Computed values

titanium rhenium boride Ti2ReB2 [P4/mbm, tetragonal], point defect V_{Re} (q = 0), 30-atom host supercell, chemical potentials taken from the elemental phases by GGA-PBEsol => formation enthalpy 3.7 eV
rutile SnO2 [P42/mnm], neutral Sn vacancy, 24-atom cell, Sn-rich by r²SCAN (remark: doubtful: it includes the strain energy of another functional's geometry) => formation enthalpy 13.1 eV
lanthanum yttrium nitride LaY3N4 [Cmmm, orthorhombic], point defect V_{N} (q = 0) (next to 1 La and 5 Y), 32-atom host supercell, chemical potentials taken from the elemental phases by PET-OMat-S+D3(BJ) (machine-learned potential) => formation enthalpy 3.3 eV
BiSb3Se2Te4 [P1, triclinic], point defect V_{Te} (q = 0) (next to 1 Bi and 5 Sb), 30-atom host supercell, chemical potentials taken from the elemental phases by r2SCAN+rVV10 (remark: doubtful: it includes the strain energy of another functional's geometry) => formation enthalpy 1.6 eV
NiO [R-3m], neutral O vacancy, 28-atom cell, Ni-rich by r²SCAN (remark: doubtful: it includes the strain energy of another functional's geometry) => formation enthalpy 1.4 eV
LuAl3O6 [R3], neutral Al vacancy (site 2 of 3), 40-atom cell, from the pure elements by r²SCAN => formation enthalpy 12.3 eV
rhombohedral BFO, point defect V_{Bi} (q = 0), 30-atom host supercell, chemical potentials taken from the elemental phases by GGA-PBEsol => formation enthalpy 3.4 eV
yttrium niobate [P2/c, monoclinic], point defect V_{Y} (q = 0), 24-atom host supercell, chemical potentials taken from the elemental phases by r²SCAN (remark: doubtful: it includes the strain energy of another functional's geometry) => formation enthalpy 15.6 eV
elemental mercury [P6/mmm, hexagonal], point defect V_{Hg} (q = 0) (14-fold site), 27-atom host supercell, chemical potentials taken from the elemental phases by DFT-LDA => formation enthalpy 0.9 eV
D019 WCo3, point defect N_{i} (q = 0), 24-atom host supercell, W-rich regime by r²SCAN (remark: doubtful: it includes the strain energy of another functional's geometry) => formation enthalpy 1.0 eV
lead tin selenide PbSnSe2 [P4/nmm, tetragonal], point defect Sn_{Pb} (q = 0), 32-atom host supercell, chemical potentials taken from the elemental phases by GGA-PBE (remark: doubtful) => formation enthalpy 0.3 eV
calcium copper phosphide CaCuP [P63/mmc, hexagonal], point defect V_{Ca} (q = 0), 24-atom host supercell, chemical potentials taken from the elemental phases by r²SCAN => formation enthalpy 3.7 eV